Simulation summary

Q: What does B3LYP-D4/C-PCM give for the second transition state in the aqueous cleavage of the Hf-N bond of Hf(OH)3-NH2 (a cluster model of the oxidised surface of a nitride of Hf) by HF (3 further explicit waters, etchant at 1 mol/L, a path on which the metal first binds the new group; at this point: Hf-N breaks)?
A: The Hf–N distance to the leaving group is 3.146 angstrom and the magnitude of the unstable-mode frequency is 102 cm⁻¹.

Task: estimate the ωB97X-D3(BJ) result for gaseous Hf(NCO)3⁺ (singlet, cation of: tris(isocyanato)hafnium).
Answer: Hf–N distance (center to ligand) 1.960 angstrom and N–Hf–N valence angle 112 deg

Q: What does ωB97X-D3(BJ) give for the transition state of the gas-phase reaction Hf(N(CH3)2)3Cp + SiH3OH → Hf(N(CH3)2)2(OSiH3)Cp + HN(CH3)2 (singlet path; second reactant: a molecular model of a lone silanol, in its smallest model; surface modeled: silica)?
A: The r_Hf–N (breaking bond) is 2.14 angstrom, the Mayer bond order of the scissile hafnium–nitrogen bond is 0.78, the r_H–O (breaking bond) is 1.01 angstrom, the Mayer bond order of the scissile hydrogen–oxygen bond is 0.78, the forming Hf–O bond length is 2.70 angstrom and the Mayer bond order of the incipient Hf···O bond is 0.25.

Task: estimate the ωB97X-D3(BJ) result for the gas-phase reaction HfCpCl3 + Si(NH2)4 → Hf(NH2)Cl3 + Si(NH2)3(cyclo[CHCHCHCHCH]) (second reactant: a molecular model of an amino group; surface modeled: silicon nitride).
Answer: length of the newly formed Hf–N bond in the first product 2.00 angstrom, BO_Mayer(Hf–N) of the new bond in product 1 1.21, first product's Hirshfeld charge on hafnium 0.70 e, newly formed Si–C bond distance in product 2 1.91 angstrom, Mayer bond order between the newly bonded Si and C atoms in the second product 0.92 and Hirshfeld partial charge q(Si) in the second product 0.45 e